Computed values

Crystal & Symmetry & Case & Functional & Remark & Result \\
\hline
high-temperature clinoenstatite (MgSiO₃) & - & Al on the Si site (Al_Si) & r2SCAN with HSE06 band edges & - & acceptor level (0/1-) above Ev 1.63 eV; acceptor level (0/1-) below Ec 4.95 eV \\
CmTeI & Pmmn & - & r2SCAN+rVV10 & - & electron affinity of an isolated layer 4.07 eV; vertical distance between the top and bottom atoms of a layer 6.79 Å; layer strain upon isolation from the bulk -0.2 %; interlayer distance in the bulk crystal 8.69 Å; shortest interlayer contact distance d_min 4.28 Å \\
Ge1 O4 Pd1 & C2/m & Ge-on-Pd antisite (Ge_Pd) & r2SCAN+rVV10 with HSE06 band edges & - & unpaired electron count at charge +1 1; unpaired electron count at charge 0 0.00 \\
NaErO2 & C2/c & Na on Er's site, site 4e at 0 0.31 0.25 & r2SCAN with HSE06 band edges & further charges may be stable & non-4f unpaired-electron count for net charge -1 1; non-4f unpaired-electron count for net charge -2 0.00 \\